DFT results

At the r2SCAN on HSE06 geometries level, B on Si's site next to S on O's site in α-quartz SiO2 (P3221) (charge 0, spin 1/2, about C1 symmetry, nucleus: O with 2 Si at 1.61 to 1.62 Å, 2.96 Å from the atom with the most spin) (remark: in a test radical the isotropic part was over 25% off the all-electron value) shows a ¹⁷O A_iso of -2.39 MHz and an anisotropic ¹⁷O hyperfine coupling constant b (A∥ = a + 2b) of -4.18 MHz. According to PBEsol on HSE06 geometries, carbon at the oxygen position neighboring calcium at the hafnium position in baddeleyite-type HfO2 (charge -1, spin 1/2, on the O site with 3 Hf at a mean 2.08 Å, about C1 symmetry, nucleus: Hf with 6 O at 2.03 to 2.28 Å and 1 C at 2.22 Å, 2.22 Å from the atom with the most spin) has a Voronoi spin population of the atom of 0.021 electrons.